Calculated properties

We ran r2SCAN on an O atom (bonded to 2 Ga and 1 Zn at 1.83 to 1.95 Å) in low-density non-crystalline InGaZnO4 (mass density 5.53 g/cm³) (defect-free, melt-quenched sample 5) (remark: such values missed their lab check; a learned potential made the glass) and found that its ¹⁷O NMR quadrupolar coupling parameter C_Q is 4.92 MHz and its ηQ is 0.80.